Simulation summary

Formula & Symmetry & Case & Theory & Remark & Result \\
\hline
W3Re & Immm & +4.5% uniaxial strain along [001], other dimensions held & GGA-PBEsol & without LO-TO splitting & highest phonon wavenumber at q = 0 (without LO–TO splitting) 184 cm-1 \\
YAl3O6 & R3 & -3.6% uniaxial strain along [0001] & LDA & - & V/N 9 Å3/atom \\
ε-iron & - & - & EAM (force field) & - & lowest Γ-point phonon frequency excluding acoustic modes (imaginary reported as negative) 88.85 cm-1 \\
Ge3Si5 & Cm & - & LDA & doubtful: the gap is so narrow that the bands may be inverted & reciprocal of the direction-averaged inverse hole effective mass 0.176 m0 \\